First-principles data

1. RbKNa₂MgZn₃P₄ (#8): r2SCAN50 (remark: doubtful: it includes the strain energy of another functional's geometry) ΔE_mix vs. Fmm2 K₂Na₂MgZn₃P₄ and Fmm2 Rb₂Na₂MgZn₃P₄ 3.151 meV/atom